At the LC-ωPBE-D3(BJ)/SMD//B3LYP-D4 level, aqueous hydrolysis of the silicon–nitrogen bond by H2O in silicon nitride modeled as the Si(OH)3-NHSiH3 cluster (extra explicit H2O: 4, medium: pure water, mechanism: associative) (remark: this method missed its lab check) shows a Gibbs free energy of association of the separated reactants into the reactant complex at 25 °C of 19.2 kJ mol⁻¹, a G(TS1) − G(separated reactants) for Si–O formation at 25 °C of 79.2 kJ mol⁻¹, a free energy of intermediate 1 (adduct) at 25 °C with respect to the separated reactants of 75.5 kJ mol⁻¹, a G(INT2, adduct) − G(separated reactants) at 25 °C of 84.2 kJ mol⁻¹, a free energy of adduct intermediate IM3 with respect to the isolated reactants at 25 °C of 28.3 kJ mol⁻¹ and a ΔG(isolated reactants → Si–N cleavage TS4) at 25 °C of 33.5 kJ mol⁻¹.

According to r2SCAN on HSE06 geometries, a defect pair of an interstitial H atom and Y on the Zr site in ZrSiO4 (I4_1/amd) (charge -1, spin 1/2, about C1 symmetry, nucleus: O with 1 H at 0.98 Å, 1 Si at 1.68 Å, 1 Zr at 2.33 Å and 1 Y at 2.50 Å, 2.33 Å from the atom with the most spin) (remark: this charge is never the stable one) has an oxygen-17 quadrupole coupling constant (QCC) of -6.33 MHz and a site spin magnetisation (Voronoi-cell integration) of 0.024 electrons.

According to DFT-PBEsol, cubic zinc-blende GaN with 33.3% of the cations substituted by Ca and 16.7% by Nb (0 GPa, Ga24Ca16Nb8N48 quasirandom supercell, single configuration) (remark: not checked against measurements) has an energy difference from the wurtzite phase, E − E_wurtzite of 42.3 meV per formula unit.

At the r2SCAN on r2SCAN+rVV10 geometries level, the reaction Ga-O + HBr → Ga-Br + H-O of one molecule with one Ga-O bond in glassy Ga2O3 (one bond selected for low TS and product energies, r = 1.79 Å, CN(attacked Ga) = 4 O, CN(leaving O) = 2 Ga, angle at the leaving atom 103°) (remark: the same calculation in r2SCAN+rVV10 missed its lab check on reaction energies; a learned potential made the glass; other bonds change too; the search is unsure in glasses with a metal; the molecule falls apart with no barrier; the attacked bond doesn't fully break) shows a reaction energy relative to the gas-phase molecule and the pristine glass (negative = exothermic) of -1.22 eV.